{"compound": "hydrogen interstitial defect in a-In-Zn-O, In/Zn = 1/2", "system": "156-atom sample no. 2, Fermi level at the conduction band minimum, against ½H2", "method": "DFT (r2SCAN)", "remark": "a learned potential made the glass; not checked against measurements; corrected for the glass's own relaxation", "site-minimum formation energy, charge +1 [eV]": -1.72}
{"compound": "V_O in amorphous In-Ga-Zn-O (In:Ga:Zn = 1:3:6 at. ratio)", "system": "154-atom sample no. 8, Fermi level at the conduction band minimum, against ½O2", "method": "DFT (r2SCAN)", "remark": "a learned potential made the glass; not checked against measurements", "site-minimum formation energy, charge +2 [eV]": 2.22, "site-minimum formation energy, charge 0 [eV]": 2.85}
{"compound": "hydrogen interstitial defect in a-In-Zn-O, In/Zn = 1/1", "system": "162-atom sample no. 5, Fermi level at the conduction band minimum, against ½H2", "method": "HISS", "remark": "a learned potential made the glass; not checked against measurements", "site-minimum formation energy, charge +1 [eV]": -1.13, "formation energy at the most stable site in charge state -1 (hydride only at charge -1) [eV]": 0.36, "defect formation energy at the lowest-energy site (q = -1, OH beside two trapped electrons) [eV]": 0.28}
{"compound": "interstitial H in amorphous In-Ga-Zn-O with an In:Ga:Zn atomic ratio of 1:1:4", "system": "156-atom sample no. 1, Fermi level at the conduction band minimum, against ½H2", "method": "DFT (r2SCAN)", "remark": "a learned potential made the glass; not checked against measurements; the trap may ionise in a larger cell", "defect formation energy at the lowest-energy site (q = -1, OH beside two trapped electrons) [eV]": 0.23}
{"compound": "interstitial H in amorphous In-Ga oxide (In:Ga = 1:2)", "system": "180-atom sample no. 8, Fermi level at the conduction band minimum, against ½H2", "method": "HISS", "remark": "a learned potential made the glass; not checked against measurements; includes a lasting rearrangement of the glass", "defect formation energy at the lowest-energy site (q = -1, OH beside two trapped electrons) [eV]": -0.30}
{"compound": "hydrogen interstitial defect in a-Ga-Zn-O, Ga/Zn = 1/5", "system": "150-atom sample no. 7, Fermi level at the conduction band minimum, against ½H2", "method": "DD-PBE0", "remark": "a learned potential made the glass; not checked against measurements", "site-minimum formation energy, charge +1 [eV]": -0.55, "formation energy at the most stable site in charge state -1 (hydride only at charge -1) [eV]": -0.13}
{"compound": "low-density a-InGaZnO4 (5.53 g/cm³) with interstitial H", "system": "168-atom sample no. 3, Fermi level at the conduction band minimum, against ½H2", "method": "DD-PBE0", "remark": "a learned potential made the glass; not checked against measurements", "site-minimum formation energy, charge +1 [eV]": -0.45, "formation energy at the most stable site in charge state -1 (hydride only at charge -1) [eV]": 0.09}
{"compound": "V_O in amorphous In-Ga-Zn-O (In:Ga:Zn = 4:1:1 at. ratio)", "system": "174-atom sample no. 1, Fermi level at the conduction band minimum, against ½O2", "method": "hybrid DFT (HSE06)", "remark": "a learned potential made the glass; not checked against measurements", "site-minimum formation energy, charge 0 [eV]": 2.42}
{"compound": "hydrogen interstitial defect in a-In-Zn-O, In/Zn = 5/1", "system": "174-atom sample no. 6, Fermi level at the conduction band minimum, against ½H2", "method": "DD-PBE0", "remark": "a learned potential made the glass; not checked against measurements", "site-minimum formation energy, charge +1 [eV]": -1.35, "formation energy at the most stable site in charge state -1 (hydride only at charge -1) [eV]": 0.69}
{"compound": "hydrogen interstitial defect in a-In-Zn-O, In/Zn = 1/3", "system": "153-atom sample no. 3, Fermi level at the conduction band minimum, against ½H2", "method": "hybrid DFT (HSE06)", "remark": "a learned potential made the glass; not checked against measurements", "site-minimum formation energy, charge +1 [eV]": -1.67, "formation energy at the most stable site in charge state -1 (hydride only at charge -1) [eV]": 0.94}
{"compound": "interstitial H in amorphous In-Ga-Zn-O with an In:Ga:Zn atomic ratio of 2:1:1", "system": "171-atom sample no. 1, Fermi level at the conduction band minimum, against ½H2", "method": "DFT (r2SCAN)", "remark": "a learned potential made the glass; not checked against measurements", "site-minimum formation energy, charge +1 [eV]": -1.24, "formation energy at the most stable site in charge state -1 (hydride only at charge -1) [eV]": 0.95}
{"compound": "interstitial H in amorphous In-Ga-Zn-O with an In:Ga:Zn atomic ratio of 4:2:3", "system": "168-atom sample no. 5, Fermi level at the conduction band minimum, against ½H2", "method": "DFT (r2SCAN)", "remark": "a learned potential made the glass; not checked against measurements", "site-minimum formation energy, charge +1 [eV]": -1.52, "formation energy at the most stable site in charge state -1 (hydride only at charge -1) [eV]": 1.04}
{"compound": "interstitial H in amorphous In-Ga-Zn-O with an In:Ga:Zn atomic ratio of 2:1:3", "system": "162-atom sample no. 1, Fermi level at the conduction band minimum, against ½H2", "method": "hybrid DFT (HSE06)", "remark": "a learned potential made the glass; not checked against measurements", "site-minimum formation energy, charge +1 [eV]": -1.39, "formation energy at the most stable site in charge state -1 (hydride only at charge -1) [eV]": 0.74}
{"compound": "O-vacancy defect in an a-In-Ga-O film composition of In:Ga = 1:5 (atomic)", "system": "180-atom sample no. 4, Fermi level at the conduction band minimum, against ½O2", "method": "hybrid DFT (HSE06)", "remark": "a learned potential made the glass; not checked against measurements", "site-minimum formation energy, charge 0 [eV]": 2.63}
{"compound": "interstitial H in amorphous In-Ga-Zn oxide (In:Ga:Zn = 3:2:1)", "system": "174-atom sample no. 3, Fermi level at the conduction band minimum, against ½H2", "method": "hybrid DFT (HSE06)", "remark": "a learned potential made the glass; not checked against measurements", "site-minimum formation energy, charge +1 [eV]": -1.25, "formation energy at the most stable site in charge state -1 (hydride only at charge -1) [eV]": 1.04}
{"compound": "hydrogen interstitial defect in a-Ga-Zn-O, Ga/Zn = 1/2", "system": "156-atom sample no. 5, Fermi level at the conduction band minimum, against ½H2", "method": "DD-PBE0", "remark": "a learned potential made the glass; not checked against measurements", "site-minimum formation energy, charge +1 [eV]": -0.06, "formation energy at the most stable site in charge state -1 (hydride only at charge -1) [eV]": -0.76}
{"compound": "an O vacancy in amorphous In-Ga oxide (In:Ga = 3:1)", "system": "180-atom sample no. 4, Fermi level at the conduction band minimum, against ½O2", "method": "DD-PBE0", "remark": "a learned potential made the glass; not checked against measurements", "site-minimum formation energy, charge +2 [eV]": 2.01, "site-minimum formation energy, charge 0 [eV]": 2.14}
{"compound": "an O vacancy in amorphous In-Ga oxide (In:Ga = 1:1)", "system": "180-atom sample no. 3, Fermi level at the conduction band minimum, against ½O2", "method": "HSE06 (relaxed in HSE06)", "remark": "a learned potential made the glass; not checked against measurements", "site-minimum formation energy, charge 0 [eV]": 2.45}
{"compound": "an O vacancy in amorphous In-Ga-Zn oxide (In:Ga:Zn = 5:1:3)", "system": "168-atom sample no. 5, Fermi level at the conduction band minimum, against ½O2", "method": "HISS", "remark": "a learned potential made the glass; not checked against measurements; corrected for the glass's own relaxation", "site-minimum formation energy, charge 0 [eV]": 2.38}
{"compound": "interstitial H in amorphous In-Ga-Zn-O with an In:Ga:Zn atomic ratio of 2:2:1", "system": "168-atom sample no. 5, Fermi level at the conduction band minimum, against ½H2", "method": "DD-PBE0", "remark": "a learned potential made the glass; not checked against measurements; includes a lasting rearrangement of the glass", "defect formation energy at the lowest-energy site (q = -1, OH beside two trapped electrons) [eV]": 0.00}
{"compound": "V_O in amorphous In-Ga-Zn-O (In:Ga:Zn = 3:1:1 at. ratio)", "system": "168-atom sample no. 2, Fermi level at the conduction band minimum, against ½O2", "method": "DFT (r2SCAN)", "remark": "a learned potential made the glass; not checked against measurements", "site-minimum formation energy, charge +2 [eV]": 0.85, "site-minimum formation energy, charge 0 [eV]": 2.80}
{"compound": "an O vacancy in amorphous In-Ga-Zn oxide (In:Ga:Zn = 1:3:2)", "system": "168-atom sample no. 1, Fermi level at the conduction band minimum, against ½O2", "method": "hybrid DFT (HSE06)", "remark": "a learned potential made the glass; not checked against measurements; corrected for the glass's own relaxation", "site-minimum formation energy, charge +2 [eV]": 2.60}
{"compound": "V_O in amorphous In-Ga-Zn-O (In:Ga:Zn = 2:1:2 at. ratio)", "system": "161-atom sample no. 6, Fermi level at the conduction band minimum, against ½O2", "method": "DFT (r2SCAN)", "remark": "a learned potential made the glass; not checked against measurements", "site-minimum formation energy, charge +2 [eV]": 1.39, "site-minimum formation energy, charge 0 [eV]": 2.59}
{"compound": "interstitial H in amorphous In-Ga-Zn-O with an In:Ga:Zn atomic ratio of 5:1:6", "system": "162-atom sample no. 1, Fermi level at the conduction band minimum, against ½H2", "method": "hybrid DFT (HSE06)", "remark": "a learned potential made the glass; not checked against measurements", "site-minimum formation energy, charge +1 [eV]": -1.26, "formation energy at the most stable site in charge state -1 (hydride only at charge -1) [eV]": 1.05}
{"compound": "V_O in amorphous In-Ga-Zn-O (In:Ga:Zn = 10:1:1 at. ratio)", "system": "177-atom sample no. 5, Fermi level at the conduction band minimum, against ½O2", "method": "hybrid DFT (HSE06)", "remark": "a learned potential made the glass; not checked against measurements", "site-minimum formation energy, charge +2 [eV]": 1.19, "site-minimum formation energy, charge 0 [eV]": 1.90}
{"compound": "V_O in amorphous In-Ga-Zn-O (In:Ga:Zn = 2:3:1 at. ratio)", "system": "mean over samples, Fermi level at the conduction band minimum, against ½O2", "method": "HISS", "remark": "a learned potential made the glass; not checked against measurements", "site-minimum formation energy, charge +2 [eV]": 3.02, "site-minimum formation energy, charge 0 [eV]": 2.78}
{"compound": "an O vacancy in amorphous In2O3", "system": "180-atom sample no. 5, Fermi level at the conduction band minimum, against ½O2", "method": "DD-PBE0", "remark": "a learned potential made the glass; not checked against measurements", "site-minimum formation energy, charge +2 [eV]": 1.32, "site-minimum formation energy, charge 0 [eV]": 2.26}
{"compound": "interstitial H in amorphous Ga2O3", "system": "180-atom sample no. 6, Fermi level at the conduction band minimum, against ½H2", "method": "DD-PBE0", "remark": "a learned potential made the glass; not checked against measurements", "site-minimum formation energy, charge +1 [eV]": -0.06, "formation energy at the most stable site in charge state -1 (hydride only at charge -1) [eV]": -0.28}